Computed values

According to r2SCAN+rVV10, an N atom (bonded to 2 C and Hf; one of 2 alike) of intact adsorbed Hf(NMe2)4 on pristine platinum (111) substrate (coverage 0.94 × 10¹⁴ cm⁻²) has a length of the N–C bond of 1.45 Å, a length of the N–Hf bond of 2.04 Å and a vertical distance above the highest heavy atom of the adsorbate-free surface of 3.7 Å.